Computed values

Crystal  System  Method  Remark  Result
freestanding (011)-oriented ZrO2 thin film 10 cation layers thick, cut from the ferroelectric orthorhombic Pca2_1 phase  polar axis c, bare, faces named by its polarization as cut  r2SCAN+rVV10  not checked against measurements; the film left that phase as it relaxed, and what it became depends on the search  surface excess energy per unit area relative to the parent crystal, averaged over both sides 1.619 J m-2; relative energy ΔE referenced to monoclinic P21/c bulk 417.0 meV per cation; vacuum level of the positively polarized surface relative to the negatively polarized surface 0.00 eV
freestanding (101)-oriented HfO2 thin film 8 cation layers thick, cut from the ferroelectric orthorhombic Pca2_1 phase  polar axis c, with 1 HCl taken up on each face per 36 Å² cell  PBEsol on r2SCAN+rVV10 geometries  not checked against measurements; includes the effect of the field from its faces' net charge; it may have no barrier to the lower form; only metastable  surface excess energy per unit area relative to the parent crystal and gaseous HCl at 0 K, averaged over both sides 0.814 J m-2; energy measured from the monoclinic (P21/c) bulk and a reservoir of free HCl at 0 K 291.3 meV per cation; ΔE_ads per HCl vs. the bare slab (exothermic if negative) -2.625 eV
freestanding (011)-oriented Hf0.5Zr0.5O2 thin film 8 cation layers thick, cut from the ferroelectric orthorhombic Pca2_1 phase  polar axis c, Hf and Zr in alternate planes, bare, faces named by its polarization as cut  HSE06 on r2SCAN+rVV10 geometries  not checked against measurements; the film left that phase as it relaxed, and what it became depends on the search  surface excess energy per unit area relative to the parent crystal, averaged over both sides 1.239 J m-2; relative energy ΔE referenced to monoclinic P21/c bulk 428.8 meV per cation; vacuum level of the positively polarized surface relative to the negatively polarized surface 0.00 eV